Computed values

compound  method  Ga-H distance to the leaving ligand in the reactant [Å]  total Wiberg-Mayer bond order to the leaving ligand  relaxed force constant of the bond that breaks [N/m]  Bader charge on the leaving ligand in the reactant [e]  electronic dissociation energy to unrelaxed fragments [kJ/mol]
gas-phase reaction GaH2(NH2) → GaH(NH2) + H  PBE0-D3(BJ)  1.545  0.94  235  -0.39  347
gas-phase reaction GaH2I → GaHI + H  PBE0-D3(BJ)  1.543  0.92  238  -0.35  324